According to r2SCAN+rVV10, an unsupported (-111) nanosheet comprising 5 cationic layers of m-HfO2 (P21/c) (HCl adsorbed on both faces, 3 per 44 Å² on each) (remark: not checked against measurements) has a surface stress σs parallel to the 6.69 Å side of the cell (+ tensile, − compressive) of -2.82 N/m, a surface stress f⊥ (perpendicular to the 6.69 Å cell edge, positive for tension) of -3.02 N/m and an absolute value of the shear surface stress τxy with x parallel to the 6.69 Å lattice vector of 0.38 N/m.